{"formula": "lanthanum oxyhydroxide", "sg": "P21/m", "xc": "r2SCAN meta-GGA", "hull distance [meV per atom]": 0.0, "cohesive energy of the solid [eV/atom]": 5.76, "density [g/cc]": 5.31, "lab value": "density 5360 kg/m³ (monoclinic)"}